DFT results

| Crystal | System | Method | Remark | Core-level Hf 4f7/2 binding-energy shift (relative to the substrate's own line) [eV] |
|---|---|---|---|---|
| bare monoclinic HfO2(-111) | surface Hf atom (bonded to 6 O, and to F of the adsorbate; 1.4 Å below the adsorbate-free surface's top heavy atom; one of 2 alike) beside reacted WF6 (split into F5W (on Hf and O) and F (on Hf)), coverage 0.76 per nm² | HSE06 ΔSCF on r2SCAN+rVV10 geometries | its lab check passed, but had no case like this; other products may be lower; less sure for a transition metal in a compound | 0.16 |